When the reaction La-O + H2 → La-H + H-O of one molecule with one La-O bond in La$_{2}$O$_{3}$ glass (at one 2.44 Å bond picked for a low transition state, with the attacked La bonded to 6 O, and the leaving O to 4 La at angles of 90°, 119° and 137° to the bond, in the product) is calculated with r2SCAN+rVV10 (remark: a learned potential made the glass; other bonds change too; the attacked bond doesn't fully break), the Bader charge of the attacked La is 2.08 e, the Bader charge of the leaving O is -1.37 e, the Bader charge of the molecule's attacking H is -0.64 e and the Bader charge of the transferred H is 0.53 e.